Calculated properties

compound  space group  system  method  remark  result
BaPdNiO$_4$  Imma  substitutional La impurity at the Ba site, 1 in 4  PBEsol+SOC  doubtful: the moment doesn't fit the electron count, so bands are partly filled on this k-mesh  theoretical HOMO-LUMO gap 0.000 eV
Zr$_3$GaSe  Cmcm  -  HSE  -  theoretical band gap 0.00 eV
Zr4FeGa  P4/mcc  neutral C interstitial, 24-atom cell, from the pure elements  DFT-LDA  doubtful: it includes the strain energy of another functional's geometry  defect formation enthalpy ΔH$_f$ -0.36 eV
TiV2Ir  F-43m  neutral Ti-on-V antisite (next to 4 Ir and 4 V), 32-atom cell, from the pure elements  MACE-MPA-0 (machine-learned potential)  -  defect formation enthalpy ΔH$_f$ -0.34 eV